Simulation summary

- Zr4PtCu (P2/m): DFT-r2SCAN volume 20 Å³/atom
- Fe3Pt2Ni (#123): HISS calculated bandgap energy 0.0 eV